Crystal; Symmetry; System; Functional; E_surf [J m⁻²]
monoclinic F2O4Pb2S(001) surface; C2/c; 8.2 Å thin film; r²SCAN; 0.31